Calculated properties

| formula | space group | functional | result |
|---|---|---|---|
| Ba3Bi2Te2S4 | R-3m | r²SCAN+rVV10 | Δa/a (%) per 1% ΔV/V 0.23; percentage change in lattice constant c for a volume change of 1% 0.54 |
| TiNiIr | #194 | PBEsol + spin-orbit coupling | TCR at 300 K 0.37 % per K; ρ(77 K) 3.4 micro-ohm cm; 8 nm wire resistivity at 300 K along the best of three axes 32 micro-ohm cm; current-weighted carrier mean free path ℓ (300 K) 5.3 nm; Drude relaxation time at 300 K 13 fs; electronic part of the thermal conductivity at 300 K derived from the electrical resistivity via the W–F law 29 W/(m·K) |